DFT results

DFT (r2SCAN) predicts that Sr12Lu23SbO48 in Cm, No. 8 has a density ρ of 8.34 g cm⁻³, a decomposition energy ΔE_d (compound minus competing phases) of 52 meV atom⁻¹ and a cohesive energy of the solid of 6.62 eV/atom.
DFT (r2SCAN) predicts that V2WCr in Fm-3m, No. 225 has a G of 92 GPa and an E-modulus of 232 GPa.
hybrid DFT (HSE06) predicts that La3BiO6 in P21/m, No. 11 has a calculated E_gap of 4.1 eV.
DFT (r2SCAN) gives the (011) surface plane of CaAg5In in Pnma, No. 62 a work function φ of 3.8 eV.
r2SCAN+rVV10 predicts that MgHgSi2P4 in I-4, No. 82 has a bulk modulus of 84 GPa.
DFT (r2SCAN) predicts that LaHo2Si4 in Immm (remark: 4f moments left out) has a total magnetic moment per atom of 0.0 Bohr magnetons per atom.
r2SCAN+U predicts that the (11-20) surface plane of La7Mo7O30 in R-3, No. 148 has a H adsorption energy at an anion site of -0.48 eV.
DFT (r2SCAN) gives Y2Bi in I4/mmm a bulk modulus of 54 GPa.
DD-RSH-CAM, as a correction to r2SCAN+rVV10 predicts that the (10-1) surface plane of Ba2SiTe4 in P21/m, No. 11 has an ionisation energy (DD-RSH-CAM) of 4.53 eV and an E_vac − E_CBM (DD-RSH-CAM) of 2.46 eV.
hybrid DFT (HSE06) predicts that MgPdF6 in R-3, No. 148 has a calculated smallest direct band-gap energy E_g,dir of 4.22 eV.
r2SCAN+rVV10 gives Ag16PtSn7Se16S8 in Pm, No. 6 a total magnetic moment per atom of 0.0 Bohr magnetons per atom.
r2SCAN+rVV10, against HSE06's band edges gives a Sb atom occupying a Te lattice site (Sb_{Te}) in MgZn4Te5 in P3m1, No. 156 an acceptor energy level E_A measured from the top of the valence band of 0.72 eV and a deepest defect transition level, from the nearer of the VBM and CBM of 0.72 eV.
DFT (PBEsol) gives Ti4GeSi3 in P21/m, No. 11 a G of 99 GPa and an E-modulus of 243 GPa.
r2SCAN+rVV10 predicts that the (112) surface plane of Rb2HgSe2 in Ibam, No. 72 has a surface energy of 0.3 J/m^2.
DFT (r2SCAN) predicts that NbFeBe in Imma, No. 74 has a G of 92 GPa and an E-modulus of 232 GPa.
DFT (r2SCAN) gives Al4GeC4 in P63mc (remark: no self-trapped carrier was found) a self-trapping energy E_ST of a hole of 0.00 eV.